Computed values

We ran rev-vdW-DF2 on surface decomposition of SiCl₂F* to SiCl₂* + F* on the Si termination of tetragonal-phase MoSi₂(112) (remark: the saddle has no imaginary mode on a rigid slab) and found that its F-Si separation at the saddle point for the dissociating bond is 1.80 Å, its net charge on the adsorbate at the saddle point (Bader partitioning) is -0.54 e and its ΔE_ZPE‡ for the forward reaction is -0.03 eV.